First-principles data

PBEsol on rescaled r2SCAN geometries predicts that a free-standing 1.12 nm thick (111) film of RuAl (space group Pm-3m) (13 atomic layers, both faces Al-terminated, 300 K, current along [1-21]) (remark: not checked against measurements) has a conductance per unit width in the ballistic limit of 10.7 G₀/nm, a ballistic conductance per unit area of 0.743 ×10¹⁵ S/m², a ballistic G/A as a fraction of the bulk value of 0.541 and a relative conductivity σ/σ_bulk (constant-τ approximation, same τ for both) of 0.229. HSE06 predicts that Si-site P in quartz (silica) (space group P3221) (charge 0, spin 1/2, about C2 symmetry, nucleus: Si with 4 O at 1.60 to 1.63 Å, 3.06 Å from the atom with the most spin, mean of 2 alike) (remark: this charge is never the stable one; the isotropic part lacks core polarization) has a ²⁹Si isotropic hyperfine coupling constant of 0.50 MHz and a ²⁹Si dipolar hyperfine coupling T (A∥ = a_iso + 2T) of 0.26 MHz. HSE06 predicts that V_O near the m-HfO2(001)/a-SiO2 interface (4.6 Å into the amorphous SiO2 from interface 2, at a site bonded to 2 Si, Fermi level at the VBM of monoclinic HfO2, against O2 molecules) (remark: one site in one model; not checked against measurements) has a formation energy, charge state +1 of 4.07 eV and a formation energy, charge state 0 of 5.16 eV. DLPNO-CCSD(T)/CBS//B3LYP-D4 plus ωB97M-V/SMD solvation gives the conversion of CH3C(O)OOH and GeF3(SiH3) to CH3COOH and GeF3(OSiH3) in an aqueous medium (in pure water, 1 M undissociated molecules, continuum solvation only) (remark: checked against only a few measurements) a free-energy change ΔG from reactants to products at 25 °C of -414.3 kJ/mol. r2SCAN molecular dynamics gives one impact of a neutral 14.3 eV Xe atom on bare Pt(111) slab (angle to normal: 45°, impact parameters: 1.69 Å and 0.41 Å (two top-layer Pt atoms), slab temperature: 0 K, depth origin: topmost host atom, positive downward) (remark: one trajectory, not a mean) an Ek(projectile) at t = 77.5 fs of 9.85 eV, an Ek(projectile) at t = 91.4 fs of 9.42 eV, an Ek(projectile) at t = 128.8 fs of 7.97 eV, an Ek(projectile) at t = 165.8 fs of 8.63 eV, an Ek(projectile) at t = 202.2 fs of 8.67 eV and an Ek(projectile) at t = 238.6 fs of 8.62 eV. r2SCAN+rVV10//rev-vdW-DF2 predicts that Mo(NH)(CO)3* dissociation to Mo(CO)3* + NH* on β-Mo2N(001) (Mo/N termination) (remark: this method puts whole depositions too far uphill) has a ΔE_rxn (species adsorbed separately) of 0.14 eV. r2SCAN gives oxygen vacancy occupied by one hydrogen atom in amorphous InGaZnO4 (quench rate 270 K/ps) (H attached to both Ga (1.79 Å) and In (1.94 Å), 2.53 Å from the closest O, charge state q = +1) (remark: a learned potential made the glass; this method's wavenumbers just missed their lab check) an ω_max of H (harmonic) of 1319 cm^-1 and a H Bader charge of -0.46 e. r2SCAN predicts that off-center Cl on Y's site in Al3Y (space group P63/mmc) (remark: not checked against measurements) has a formation energy above that of the most favorable Cl site, at the Al-rich extreme where the formation energy of a native defect falls to zero of 0.00 eV, a formation energy above that of the most favorable Cl site, at the Y-rich extreme where the formation energy of a native defect falls to zero of 4.44 eV and a relative formation energy of Cl (most stable site = 0) at chemical potentials midway between the two limits of 2.07 eV. r2SCAN+rVV10 gives La,Nb-codoped polar orthorhombic HfO2 (Pca2₁) with 12.5% La and 12.5% Nb on the cation sites (σ = 0, Hf24La4Nb4O64 SQS (one configuration), lowest path found for P reversal of 32 f.u., no constraint on the path) a VTS per cation of 35.22 Å^3 and a calculated energy band gap (at the transition state) of 3.51 eV. detailed balance with unit sticking on r2SCAN+rVV10//rev-vdW-DF2 gives SiF2/Ru(0001) (remark: the same calculation in rev-vdW-DF2 missed its lab check on binding energies) a base-10 logarithm of the desorption rate constant in s⁻¹ at 200 °C of -17.6, a base-10 logarithm of the desorption rate constant in s⁻¹ at 300 °C of -11.7 and a base-10 logarithm of the desorption rate constant in s⁻¹ at 400 °C of -7.6. r2SCAN molecular dynamics predicts that the recoil ejection of S from the surface of bare zinc-blende ZnS(110) (kick along the outward normal to the S atom, which has 3 S-Zn bonds to the surface and lies 0.01 Å below the highest atom, 1.22 nm² cell at 0 K, one trajectory after a recoil of 7.819 eV) has a F_restoring on S at t = 105.14 fs of 0.33 eV/Å. optB88-vdW//r2SCAN+rVV10 predicts that tetrakis(dimethylamido)hafnium adsorbed on a full inhibitor layer of (dimethylamino)trimethylsilane (bound by SiMe3(NMe2) + H* → SiC3H9* + C2H7N; 2.7 per nm²) on amorphous MoO3 with 4.1 OH per nm² (a model of molybdenum's native oxide) (1.46 nm² cell) (remark: not checked against measurements; one patch of a glass that a learned potential made) has an energy change on adsorption of the intact molecule (negative if bound) of -1.08 eV. rev-vdW-DF2//r2SCAN+rVV10 predicts that the ligand transfer F* + SiCl4 → Cl* + SiFCl3, which hands Cl to a top Zr atom (originally bonded to 6 F) on β-phase ZrF4(-111) (cell area 1.80 nm²) (remark: r2SCAN+rVV10 missed its lab check on barriers) has an activation barrier relative to the adsorbed state of 0.98 eV, an ETS relative to the separated reactants of 0.58 eV, a reverse barrier from the adsorbed products of 1.06 eV and an effective barrier including desorption, defined as the largest rise from any state to a later state of 0.98 eV. harmonic transition-state theory on optB88-vdW//rev-vdW-DF2 gives the reaction Ti(CH3)Br3* + H* → TiBr3* + CH4* on Al-terminated γ-TiAl(110) (remark: the same calculation in rev-vdW-DF2 missed its lab check on barriers; a much lower path may exist) a log10 of the forward rate coefficient in s⁻¹ per surface site at 200 °C, for unit coverages of the reactants of -2.1, a log10 of the forward rate coefficient in s⁻¹ per surface site at 300 °C, for unit coverages of the reactants of 0.7, a log10 of the forward rate coefficient in s⁻¹ per surface site at 400 °C, for unit coverages of the reactants of 2.6 and a log10 of the reverse rate constant in s⁻¹ at 300 °C, per site at unit coverages of -0.8. PBEsol + Boltzmann transport with a constant relaxation time gives Ba3Al2Sn2 (space group Immm) (r2SCAN-optimized geometry with lattice parameters a < b < c) (remark: the same calculation in r2SCAN missed its lab check on Hall coefficients for a constant mean free path; the mean Hall coefficient's sign depends on the scattering that is assumed; so anisotropic that a polycrystal's value can lie far from the mean) an ordinary RH at 295 K (H ∥ a, low-field limit, negative if electron-like) of 20.9 ×10⁻¹⁰ m³/C, a normal Hall coefficient at 295 K (low field along b, negative for n-type conduction) of -7.29 ×10⁻¹⁰ m³/C, an ordinary Hall resistivity per unit field ρH/B at 295 K for weak B along c (negative for electron-like conduction) of 3.24 ×10⁻¹⁰ m³/C and an orientationally averaged weak-field ordinary Hall coefficient at 295 K of 5.62 ×10⁻¹⁰ m³/C. B3LYP-D4/C-PCM predicts that the second transition state in the aqueous cleavage of the Si-C bond of Si(CH3)3-CH3 (a cluster model of a low-k organosilicate) by acid hydrolysis with H3O⁺ (3 further explicit waters, etchant at 1 mol/L, dissociative path; at this point: Si-O forms and H transfer) has a length of the Si–C bond to the leaving group of 2.757 Å, an imaginary-mode frequency νi (magnitude) of 109 cm^-1, a forming Si–O bond distance of 2.994 Å and an entering group–reaction centre–leaving group angle of 65 °. binary-encounter-Bethe (BEB) theory on Hartree-Fock orbitals with an ωB97M-V threshold predicts that gaseous HfCpMe (name: (cyclopentadienyl)(methyl)hafnium) (remark: not checked against measurements; Hartree-Fock's electronic state may differ from DFT's; spin-contaminated) has a total cross section for ionization by electron impact at 8 eV of 0.738 Å², a total cross section for ionization by electron impact at 10 eV of 1.82 Å², a total cross section for ionization by electron impact at 12 eV of 3.46 Å², a total cross section for ionization by electron impact at 15 eV of 5.68 Å², a total cross section for ionization by electron impact at 20 eV of 9.78 Å² and a total cross section for ionization by electron impact at 30 eV of 15.2 Å². r2SCAN+rVV10//rev-vdW-DF2 gives the dissociation of adsorbed SiH2Br2 into adsorbed SiHBr2 and H on Si/Ti-terminated C54 TiSi2(131) (a < b < c setting) (remark: the same calculation in rev-vdW-DF2 missed its lab check; the barrier may be too low, as DFT didn't follow the whole path; it probably has a faster way to split) a transition-state energy referenced to the vapour-phase reactant of -1.57 eV. scalar-relativistic Hartree-Fock gives the B + Ca system (two neutral atoms in free space) (b = 0 trajectory on the lowest electronic state found, as a function of relative translational energy) (remark: not checked against measurements) a distance of closest approach at 1000 eV of 0.3028 Å and a distance of closest approach at 3000 eV of 0.176 Å. r2SCAN predicts that an O atom (bonded to 1 Ga and 3 Zn; 3.09 Å from the defect) at an O vacancy holding one H (charge -1; as H on metal; the missing O was bonded to 2 In and 2 Zn; nearest metals Zn at 2.0 Å, In at 2.1 Å, In at 2.3 Å, Zn at 2.4 Å and Ga at 2.7 Å) in amorphous In-Ga-Zn oxide (In:Ga:Zn = 2:1:2) (remark: not checked against measurements; a learned potential made the glass; it may ionize in a larger cell; metals trap two of the electrons, and in HSE06 such forms are almost never as stable as charge +1; without the cell's charged background, about 0.2 eV higher per unit of positive charge; with the core hole its sign may differ) has an O 1s binding energy shift in the initial-state approximation, relative to the O mean in the pristine film of -0.24 eV and an initial-state ΔBE(O 1s) vs. the same atom without the defect of -0.09 eV. ωB97X-D3(BJ) gives gaseous W(iPr)Cl5 (name: pentachloro(isopropyl)tungsten) a net Hirshfeld charge on the W atom of 0.56 e, a net Hirshfeld charge on the isopropyl fragment of -0.01 e, a minimum Hirshfeld charge on a single Cl atom of -0.16 e and a highest Hirshfeld charge on any Cl atom of -0.06 e. HSE06 on r2SCAN geometries gives an O atom (neighbours Zn at 1.95 Å (which has 3 O), Zn at 1.98 Å (3 O), In at 2.18 Å (6 O), In at 2.23 Å (5 O); 2.84 Å from the defect) at an O vacancy (charge +1; the missing O was bonded to 1 In, 1 Ga and 2 Zn; nearest metals Zn at 1.9 Å, Zn at 1.9 Å, In at 2.2 Å, Ga at 2.9 Å and Ga at 3.6 Å) in amorphous oxide with a metal composition of In:Ga:Zn = 1:1:2 (remark: a learned potential made the glass; it may ionize in a larger cell; this form is never the stable one in HSE06) a s-projected atomic spin population (PAW sphere) of 0.007 electrons and a p-orbital spin population in the atom's PAW sphere of 0.049 electrons. r2SCAN+rVV10 predicts that layered hexagonal (held flat) GaN with Mg on 16.7% of the cation sites and Hf on 16.7% of the cation sites (stress-free, one quasi-random Ga32Mg8Hf8N48 cell) has a crystal volume per cation-sublattice site of 23.26 Å^3 and a c/a ratio of 1.334. harmonic transition-state theory on r2SCAN+rVV10//rev-vdW-DF2 gives the reaction Rh(acac)(CO)2* → Rh(acac)(CO)* + CO* on Rh(111) precovered with 3.8 NH per nm² (1.57 nm² cell, acac: acetylacetonate) (remark: the same calculation in rev-vdW-DF2 missed its lab check on clean surfaces' barriers; the slab's lower magnetic state isn't used; may be too fast, as any rise to the separated fragments isn't counted) a lg(k_fwd/s⁻¹) at 200 °C of 8.8, a lg(k_fwd/s⁻¹) at 300 °C of 9.5, a lg(k_fwd/s⁻¹) at 400 °C of 10.1 and a log10(sr) at 300 °C, with sr the reactive sticking coefficient without blocking by the layer of 0.0. r2SCAN predicts that an O atom (bonded to 2 In and 2 Ga; to 1 In and 2 Ga without the defect; 3.50 Å from the defect) at an O vacancy (charge +2; the missing O was bonded to 1 In and 2 Ga; nearest metals Ga at 2.0 Å, Ga at 2.1 Å, In at 2.2 Å, Ga at 3.2 Å and In at 3.2 Å) in amorphous In-Ga oxide (In:Ga = 3:1) (remark: not checked against measurements; a learned potential made the glass; without the cell's charged background, about 0.2 eV higher per unit of positive charge; with the core hole its sign may differ) has an O 1s binding energy shift in the initial-state approximation, relative to the O mean in the pristine film of 0.54 eV and an initial-state ΔBE(O 1s) vs. the same atom without the defect of 0.12 eV. PBEsol on rescaled r2SCAN geometries (VASP) gives Tl_Ga at the (111) intrinsic stacking fault in GaAs (gallium arsenide) (space group F-43m) (defect charge 0, its bulk site taken as zero) (remark: not checked against measurements) a site energy ΔE in a hexagonal (h) stacking environment, 0.4 Å from the centre of the planar defect towards the cation-terminated face of -0.029 eV and a relative energy of the site in a hexagonally stacked layer 2.9 Å from the fault centre towards the anion-terminated face of -0.024 eV. ωB97X-D3(BJ) gives gaseous SiEt2 (name: diethylsilicon) a net Hirshfeld charge on the Si atom of 0.20 e and a net Hirshfeld charge on each C2H5 ligand of -0.10 e. ωB97M(2)//PBE0-D3(BJ) predicts that the gas-phase reaction [Bi(OtBu)3]2 → 2 Bi(OtBu)3 (remark: not checked against measurements) has an enthalpy of dissociation at 298 K of 65.9 kJ/mol. r2SCAN+rVV10 predicts that an inhibitor layer of butyltrihydroxysilane (bound by Si(nBu)(OH)3 + OH* → SiC4H11O3* + H2O) on a-HfO2 with a surface OH coverage of 6.7 per nm² (surface cell area 1.19 nm², 0.8 molecules nm⁻²) (remark: one patch of a glass that a learned potential made; sensitive to the site; some protons have moved) has a fractional surface coverage by the molecules' van der Waals spheres of 0.38, a D_max of the openings in the layer of 5.9 Å and a mean height of the topmost atoms of the molecules above the surface of 2.3 Å. PBEsol on r2SCAN+rVV10 geometries predicts that Ruddlesden-Popper Sr2HfO4 ((001) film at 0% biaxial strain, space group P42/ncm, the ideal Ruddlesden-Popper cell's axes a ≤ b) (remark: not checked against measurements) has a mean O Born charge Z* parallel to a of -2.60 e, an average Z*bb(O) of -2.60 e and a Born effective charge along c averaged over all O ions of -2.55 e. r2SCAN predicts that wurtzite AlN alloyed with Lu at 16.7% of the cation sites (Al40Lu8N48 SQS (one configuration), (0001) film strained biaxially by 0%, homogeneous +P to -P or reverse switching through the layered hexagonal structure) (remark: the same calculation in r2SCAN+rVV10 missed its lab check; real films switch at far lower fields) has an intrinsic coercive field from max. dE/dP along the path, forward switching of 32.5 MV/cm and an intrinsic Ec from the steepest slope of the path (backward) of 32.5 MV/cm. HSE06 predicts that CaCu5-type LaCu5 (r2SCAN-optimized geometry) has a vF (Fermi-surface average) of 6.18 ×10⁵ m/s.